Computed values

r2SCAN gives Mg2Rh5AgB2 (space group P4/mbm) an absorption of a small sphere in water (400 to 700 nm) of 18 μm²/μm³ and an absorption of a small sphere in water (700 to 1350 nm) of 4.9 μm²/μm³.
r2SCAN predicts that CoMnSrP2 (space group I-4m2) has an absorption of a small sphere in water (400 to 700 nm) of 18 μm²/μm³ and an absorption of a small sphere in water (700 to 1350 nm) of 6.9 μm²/μm³.
r²SCAN+rVV10 gives CuRhBa2Sb2 (space group P-6m2) an absorption of a small sphere in water (400 to 700 nm) of 22 μm²/μm³ and an absorption of a small sphere in water (700 to 1350 nm) of 8.3 μm²/μm³.
r2SCAN gives SnGaSr2 (space group Amm2) an absorption of a small sphere in water (400 to 700 nm) of 15 μm²/μm³ and an absorption of a small sphere in water (700 to 1350 nm) of 5.3 μm²/μm³.
r2SCAN predicts that SnAgTh (space group P6_3/mmc) has an absorption of a small sphere in water (400 to 700 nm) of 15 μm²/μm³ and an absorption of a small sphere in water (700 to 1350 nm) of 4.6 μm²/μm³.
r2SCAN gives InPt2Sc2 (space group Immm) an absorption of a small sphere in water (400 to 700 nm) of 16 μm²/μm³ and an absorption of a small sphere in water (700 to 1350 nm) of 7.7 μm²/μm³.
r2SCAN predicts that AuPt3 (space group R-3m) has an absorption of a small sphere in water (400 to 700 nm) of 14 μm²/μm³ and an absorption of a small sphere in water (700 to 1350 nm) of 2.6 μm²/μm³.
r²SCAN+rVV10 gives AuGe3Te4 (space group Amm2) an absorption of a small sphere in water (400 to 700 nm) of 7.7 μm²/μm³ and an absorption of a small sphere in water (700 to 1350 nm) of 2.3 μm²/μm³.